DFT results

r²SCAN predicts that interstitial boron atom at a 30° Shockley partial dislocation in Ge (Fd-3m, No. 227) (Burgers vector 1/6⟨112⟩, line along ⟨110⟩, glide plane (111), core structure: glide set, with its core atoms paired along the line, one defect per 16.1 Å of line) has a distance from B to its nearest atom (in the bulk, charge +1) of 1.93 Å and a Löwdin charge of B (in the bulk, charge +1) of -0.41 e.